According to r²SCAN ΔSCF on r²SCAN+rVV10 geometries, a surface Hf atom (bonded to 6 O, and to N of the adsorbate; 1.5 Å below the adsorbate-free surface's top heavy atom; one of 2 alike) beside the adsorbed product of the step O-H* + W(NtBu)2(NMe2)2 → O-W(NtBu)2(NMe2)* + HNMe2 on hydroxyl-covered monoclinic HfO$_2$($\bar{1}$11) with OH densities of 2.3 nm⁻² (terminal) and 2.3 nm⁻² (bridging) (surface coverage 0.76 nm⁻²) (remark: its lab check passed, but had no case like this; the product may have lower forms; less sure for a transition metal in a compound) has a core-level Hf 4f7/2 binding-energy shift (relative to the substrate's own line) of 0.01 eV, an initial-state part of the Hf 4f7/2 shift (relative to the substrate's own line) of 0.06 eV and a final-state (screening) part of the Hf 4f7/2 shift (relative to the substrate's own line) of -0.05 eV.